Computed values

Q: What does HSE06 give for a Ca-on-Sn substitution (CaSn) in tetragonal rutile SnO2 (charge +1, spin 3/2, about Cs symmetry, nucleus: Sn with 6 O at 1.98 to 2.13 Å, 2.13 Å from the atom with the most spin) (remark: the ground state is unsure; the isotropic part lacks core polarization)?
A: The a_iso(¹¹⁹Sn) is 40.7 MHz and the A_dip(¹¹⁹Sn) (A∥ = A_iso + 2A_dip) is 1.40 MHz.